Computed values

## Sc2SeTe2 (R3m), -1.2% biaxial strain in the (0001) plane
r2SCAN+rVV10 results
direction-averaged hole mass m_h (harmonic mean): 0.292 m_e
E_strained − E_unstrained: 2.760 meV atom⁻¹
average in-plane normal stress (+ tensile, − compressive): -1.270 GPa

## ordered Si₀.₅Ge₀.₅O₂ (I4̄), +1.8% [100]/[001] shear strain
HSEsol results
remark: doubtful
direction-averaged hole mass m_h (harmonic mean): 4.870 m_e